Calculated properties

Task: estimate the r2SCAN+rVV10 result for the reaction Zr-O-H* + LaCp3 → Zr-O-La(C5H5)2* + CpH (next cycle's ligand exchange; following O-H* + ZrCl4 → O-ZrCl3* + HCl and then O-ZrCl3* + H2O → O-ZrCl2(OH)* + HCl and then O-ZrCl2(OH)* + H2O → O-ZrCl(OH)2* + HCl and then O-ZrCl(OH)2* + H2O → O-Zr(OH)3* + HCl; the grafted Zr is bonded to one O and one OH of the surface) on α-cristobalite SiO<sub>2</sub>(101) with a single-silanol density of 4.9 nm⁻² (cell area 1.63 nm²).
Answer: highest occupied orbital energy E<sub>HOMO</sub> of the reacted slab (vacuum level at zero, any gaseous product desorbed) -5.69 eV, vacuum-referenced LUMO level of the slab after the step and desorption of any gaseous product -1.87 eV and shift in the cell's dipole toward the vacuum after the step and purge of any gaseous product, referenced to the pre-step surface -0.51 e Å